According to r2SCAN on PBEsol geometries, randomly placed Co atoms on Si sites in Co2Si (Pnma) (6.2 per 100 lattice sites, or 19% of the Si sites, begun with parallel moments) (remark: any ferromagnetism of this host is weak, and may not be real; this functional tends to overestimate metals' moments) has a mean size of an atom's magnetic moment of 0.84 μB and a largest size of an atom's magnetic moment of 2.04 μB.